Simulation summary

When Cl at a substitutional site in carbon (space group Fd-3m) (charge -1, spin 1, about C2v symmetry, nucleus: Cl with 4 C at 1.73 to 2.08 Å, part of the defect, 2.08 Å from the atom with the most spin) is calculated with r2SCAN on HSE06 geometries, the ³⁵Cl quadrupole coupling constant is -57.6 MHz and the site spin magnetisation (Voronoi-cell integration) is 0.354 electrons.